First-principles data

Hg2 Sb12 Se7 Te14 in P1, two solute atoms near each other / SevenNet-0+D3(BJ) (machine-learned potential) / binding energy E_b of the defect pair (negative for attraction): 0.036 eV